Calculated properties

## OCHNCHCO* on Cu(111)
rev-vdW-DF2 results
shortest O-Cu distance (adsorbate O, surface Cu): 2.01 Å
shortest C-Cu distance (adsorbate C, surface Cu): 2.04 Å
shortest N-Cu distance (adsorbate N, surface Cu): 1.98 Å
r_max(O–C), adsorbate-internal bonds: 1.30 Å
d_C–C of the adsorbed species: 1.40 Å
C-H bond length of the adsorbed species: 1.10 Å